Crystal & Space group & System & Method & Remark & Result \\
\hline
trigonal NZr6 & No. 162 & - & r²SCAN & - & electronic DOS in a window of about ±0.4 eV centered on the Fermi energy 0.815 states/eV per atom \\
Yb5Cu2Cd & Fmmm & - & OFR2 & - & electronic DOS in a window of about ±0.4 eV centered on the Fermi energy 0.575 states/eV per atom \\
C3Si2Ti5 MAX phase & - & - & r²SCAN & - & electronic DOS in a window of about ±0.4 eV centered on the Fermi energy 0.324 states/eV per atom \\
Ba2Ga3Al4Ge & P-4m2 & Bi substituting for Ge, 1 in 4 & r2SCAN+rVV10 & - & electronic DOS in a window of about ±0.4 eV centered on the Fermi energy 0.236 states/eV per atom \\
tetragonal Al4In3MgSr2 & No. 115 & Sn_Al (site 1 of 3), 1 in 16 & HSEsol & - & electronic DOS in a window of about ±0.4 eV centered on the Fermi energy 0.220 states/eV per atom \\
hexagonal Si2Y & - & Pt_Si, 1 in 16 & r2SCAN+SOC & - & electronic DOS in a window of about ±0.4 eV centered on the Fermi energy 0.408 states/eV per atom \\
tetragonal HfNi2Si2 & No. 139 & Ru_Hf, 1 in 5 & optPBE-vdW & - & electronic DOS in a window of about ±0.4 eV centered on the Fermi energy 0.545 states/eV per atom \\
hexagonal CaCuSb & No. 194 & - & mBEEF & - & electronic DOS in a window of about ±0.4 eV centered on the Fermi energy 0.163 states/eV per atom \\
tetragonal Co2FeGa2HfIr2 & No. 115 & - & BEEF-vdW & - & electronic DOS in a window of about ±0.4 eV centered on the Fermi energy 0.494 states/eV per atom; spin polarisation in the vicinity of the Fermi level -39.12 %; highest spin moment of any atom 2.709 μ_B \\
trigonal MoP & No. 156 & Ge_Mo, 1 in 18 & r²SCAN & - & electronic DOS in a window of about ±0.4 eV centered on the Fermi energy 0.412 states/eV per atom \\
γ2-Al8Mn5 & - & Mo_Al (next to 8 Al and 3 Mn), 1 in 16 & r²SCAN & - & electronic DOS in a window of about ±0.4 eV centered on the Fermi energy 0.474 states/eV per atom; spin polarisation in the vicinity of the Fermi level -21.98 %; net spin magnetization integrated over the cell 30.82 μ_B; highest spin moment of any atom 3.359 μ_B \\
cubic Ga3Mg & No. 221 & neutral V_Ga, 32-atom cell & HSE06 & doubtful & electronic DOS in a window of about ±0.4 eV centered on the Fermi energy 0.329 states/eV per atom \\